| crystal | space group | case | theory | remark | result |
|---|---|---|---|---|---|
| LiBH4 phase III | - | - | HSE06 | - | calculated largest spacing between adjacent energy levels near the Fermi level 6.850 eV; calculated gap between the highest occupied and lowest unoccupied levels 6.850 eV |
| Li2InAlSe4 | #121 | neutral Cu interstitial defect, 40-atom cell | HSE06 | - | calculated largest spacing between adjacent energy levels near the Fermi level 2.254 eV; calculated gap between the highest occupied and lowest unoccupied levels 0.000 eV |
| MgCd2S3 | Cm | - | LDA | - | calculated largest spacing between adjacent energy levels near the Fermi level 1.448 eV; calculated gap between the highest occupied and lowest unoccupied levels 1.448 eV |
| SrCaCr2O8 | #119 | neutral O vacancy (site 1 of 2), 36-atom cell | GGA-PBEsol | doubtful | calculated largest spacing between adjacent energy levels near the Fermi level 2.260 eV |